Calculations on a Si substitutional on N (Si_{N}) in titanium aluminum nitride (Ti2AlN) (P6_3/mmc, No. 194) with r²SCAN (remark: not checked against measurements) yield a solution energy of Si relative to bulk Si and N2 of 5.97 eV.